We ran r2SCAN meta-GGA on an O atom (bonded to 2 In and 1 Ga; 3.85 Å from the defect) at an O vacancy (charge 0; the missing O was bonded to 2 In and 2 Ga; nearest metals Ga at 1.0 Å, Ga at 2.2 Å, In at 2.2 Å, In at 2.8 Å and Ga at 3.2 Å) in amorphous In-Ga oxide (In:Ga = 1:5) (remark: not checked against measurements; a learned potential made the glass; with the core hole its sign may differ) and found that its initial-state O 1s core-level shift (CLS) from the mean O binding energy in the defect-free film is -0.16 eV and its change in the atom's initial-state O 1s binding energy on introducing the defect is -0.08 eV.

We ran r2SCAN meta-GGA on an O atom (bonded to 3 Ga; 2.99 Å from the defect) at an O vacancy holding two H (charge 0; as two H on metals; the missing O was bonded to 3 Ga; nearest metals Ga at 1.8 Å, Ga at 1.9 Å, Ga at 2.0 Å, Ga at 2.8 Å and Ga at 3.2 Å) in Ga2O3 in the amorphous phase (remark: not checked against measurements; a learned potential made the glass; with the core hole its sign may differ) and found that its initial-state O 1s core-level shift (CLS) from the mean O binding energy in the defect-free film is -0.26 eV and its change in the atom's initial-state O 1s binding energy on introducing the defect is -0.03 eV.

We ran r2SCAN meta-GGA on an O atom (bonded to 1 In and 2 Zn; 3.09 Å from the defect) at an O vacancy holding one H (charge -1; as H on metal; the missing O was bonded to 1 In, 1 Ga and 2 Zn; nearest metals In at 2.0 Å, Zn at 2.0 Å, Zn at 2.1 Å, Ga at 2.2 Å and Zn at 3.4 Å) in amorphous phase of In-Ga-Zn-O with 1:1:2 cation stoichiometry (remark: not checked against measurements; a learned potential made the glass; metals trap two of the electrons, and in HSE06 such forms are almost never as stable as charge +1; without the cell's charged background, about 0.2 eV higher per unit of positive charge; with the core hole its sign may differ) and found that its initial-state O 1s core-level shift (CLS) from the mean O binding energy in the defect-free film is -0.80 eV and its change in the atom's initial-state O 1s binding energy on introducing the defect is -0.05 eV.

We ran r2SCAN meta-GGA on an O atom (bonded to 3 Ga and 1 Zn; to 2 Ga and 1 Zn without the defect; 3.43 Å from the defect) at interstitial H (charge -1; as a hydroxyl; nearest metals Ga at 2.4 Å, Ga at 2.4 Å, Ga at 2.6 Å, Ga at 2.9 Å and Ga at 3.0 Å) in amorphous Ga-Zn oxide (Ga:Zn = 2:1) (remark: not checked against measurements; a learned potential made the glass; metals trap two of the electrons; includes a lasting rearrangement of the glass; without the cell's charged background, about 0.2 eV higher per unit of positive charge; with the core hole its sign may differ) and found that its initial-state O 1s core-level shift (CLS) from the mean O binding energy in the defect-free film is -0.07 eV and its change in the atom's initial-state O 1s binding energy on introducing the defect is -0.16 eV.